We ran r2SCAN+rVV10 on Pnma CaZrO$_3$(001)/Fd$\bar{3}$m CoCr$_2$O$_4$(110) and found that its work of separation is 2.78 J/m², its shortest distance across is 1.92 Å and its interface dipole is -1.44 eV. When Fm-3m InTe(100) on Pm-3m SrTiO3(100) is calculated with r2SCAN+rVV10 (remark: this method failed a lab check: work of separation), the work of separation is 0.55 J/m².